Simulation summary

Compound; Space group; Case; Theory; Remark; Result
beta-Si3N4; P63/m; interstitial H, net spin 1 μB at charge 0 and 0 μB at charge -1, in a metastable form at charge -1; DFT-r2SCAN; "one charge is never the lowest (negative U); other motions may carry the capture; one vibration describes it poorly; such barriers missed their lab check, and real ones can be far lower"; Marcus barrier for electron capture in charge state 0 0.15 eV
alpha-Al2O3; R-3c; vacancy of Al, charge +3, spin 2, about C1 symmetry, nucleus: Al with 6 O at 1.82 to 1.94 Å, 1.9 Å from the atom with the most spin; DFT-HSE06; "a lower, rearranged state exists; the state is in doubt; the ground state is unsure"; "quadrupole coupling constant CQ(²⁷Al) -3.18 MHz; asymmetry parameter η 0.89; atomic spin population (Voronoi partitioning) -0.009 electrons; s contribution to the site's PAW-sphere spin magnetisation -0.004 electrons; p-orbital spin population in the atom's PAW sphere -0.007 electrons; d-projected spin magnetization within the atom's PAW sphere -0.001 electrons"
amorphous gallium zinc oxide with an atomic Ga:Zn ratio of 5:1; -; "O atom (neighbours Ga at 1.85 Å (which has 5 O), Ga at 1.86 Å (5 O), Zn at 1.99 Å (4 O); 2.82 Å from the defect) at an O vacancy (charge +1; the missing O was bonded to 2 Ga and 2 Zn; nearest metals Ga at 1.8 Å, Zn at 2.0 Å, Zn at 2.2 Å, Ga at 2.3 Å and Ga at 3.2 Å)"; DFT-r2SCAN; "not checked against measurements; a learned potential made the glass; this form is never the stable one in HSE06"; "¹⁷O a_iso -93.0 MHz; smallest-magnitude principal value of the ¹⁷O hyperfine tensor -78.0 MHz; intermediate-magnitude principal component of the oxygen-17 hyperfine interaction -79.0 MHz; principal value of A(¹⁷O) with the largest magnitude -121 MHz"
aluminum adatom on the aluminum-terminated (11-1) face of CuAl (C2/m); -; topmost atoms moved to the most stable positions found in the ideal cut's cell, axes with β = 125°; r²SCAN + transition-state theory with r²SCAN vibrations; "this method missed its lab check on pure metals' adatoms; a lower path may exist; another, rearranged cut of this plane is lower; this form of the face wouldn't be stable in equilibrium"; decimal logarithm of the defect diffusivity in cm²/s for surface migration across [1-10] at 300 °C -9.4
bare NiSi(010), in the setting Pnma, whose b is the shortest axis; -; "surface Si atom (bonded to H, 4 Ni and Si; 0.1 Å above the adsorbate-free surface's top heavy atom; one of 2 alike) beside reacted AlH3(NMe3) (split into C3H11AlN (on Ni and Si) and H (on Si)), coverage 0.89 per nm²"; r²SCAN on r²SCAN+rVV10 geometries; "the thin slab distorts; the surface is metastable, as it has a lower form; other products may be lower"; "atoms-in-molecules (AIM) charge on Si in the ground state 0.91 e; atoms-in-molecules (AIM) charge on Si with the core vacancy present and its charge counted -0.01 e; initial-state ΔBE(Si 2p3/2) range across like atoms (max − min) 0.24 eV"
CFBr⁻ + CF2 channel of dissociative attachment to C2F3Br in the gas phase; -; parent molecule: bromotrifluoroethylene; r²SCAN-D4//ωB97X-D3(BJ); not checked against measurements; thermodynamic threshold (T = 0 K) 2.25 eV
the reaction Mo(C2H5)Cl3* + H* → MoCl3* + C2H6* on Mo(110); -; -; harmonic transition-state theory on r²SCAN+rVV10//rev-vdW-DF2; "the same calculation in rev-vdW-DF2 missed its lab check on barriers; further bonds break past the saddle"; log10(k_rev/s⁻¹) at 300 °C, per site at unit coverages 13.1
the reaction SiCl3N(CH3)2* → SiCl2N(CH3)2* + Cl* on Si-terminated C49-TiSi2(021) (axes a < c < b); -; -; optB88-vdW//rev-vdW-DF2; the same calculation in rev-vdW-DF2 missed its lab check; "barrier height from the adsorbed reactant to the transition state 0.77 eV; Ea,app (from the gas-phase reactant) -0.04 eV"